La2Pt5Zn5 (space group Pmmm), neutral point defect Va(Zn) (next to 4 Pt and 4 Zn), calculated in a cell of 24 atoms; AM05; density of states within about 0.4 eV of the Fermi level: 0.451 states/eV per atom
Sc2C (space group P-3m1); TM; density of states within about 0.4 eV of the Fermi level: 0.797 states/eV per atom
CaAl2O4 (space group P21/m), (010) surface, 3.8 Å film; HSEsol; ionization potential: 6.42 eV
Zr3Ti3NiSb2 (space group P31m), vanadium incorporated on the titanium sublattice, substituted fraction x = 1/9; LDA (remark: doubtful: it includes the strain energy of another functional's geometry); substitution energy: 0.68 eV
cubic antiperovskite Sr3SnO, point defect Ca(Sr), substituted fraction x = 1/24; HSE; computed gap between filled and empty levels: 0.163 eV
Ti2AlSn (space group P4/mmm); r2SCAN-L; density of states within about 0.4 eV of the Fermi level: 0.737 states/eV per atom
Si5CGe4 (space group I-4); r²SCAN; volume: 18.5 Å³ per atom
La9In3N2 (space group P-3m1); LDA; density of states within about 0.4 eV of the Fermi level: 0.840 states/eV per atom
KTlInTiCl6 (space group R3); HSE; net moment: 0.10 μB per atom
CaCuSn (space group P-62m); r²SCAN; energy of formation: -0.40 eV per atom
Ni3In2Bi (space group P-6m2), neutral point defect Bi(Ni), 36-atom cell, chemical potentials of the pure elements; N12 (remark: doubtful: it includes the strain energy of another functional's geometry); defect formation energy: 3.14 eV
Ti2GeN (space group R-3m), neutral point defect Va(Ge), calculated in a cell of 28 atoms; r²SCAN; mean outward shift of the defect site's first shell of neighbours: -0.057 Å; largest shift of a host atom: 0.111 Å
Co2GaGe2 (space group P-3m1), (0001) surface, 14.1 Å film; WC (remark: doubtful: it includes the strain energy of another functional's geometry); surface energy: 1.25 J/m²
Ca6Mg2N (space group Fm-3m), (111) surface, d_slab = 5.9 Å; HSE; density of states within about 0.2 eV of the Fermi level: 0.865 states/eV per atom
CdO (space group Pm-3n), (110) surface, d_slab = 8.8 Å; HSE; electron affinity: 4.32 eV
Ti2V3Fe (space group R-3m), neutral point defect Va(Ti), calculated in a cell of 24 atoms; GGA-PBEsol; density of states within about 0.4 eV of the Fermi level: 1.211 states/eV per atom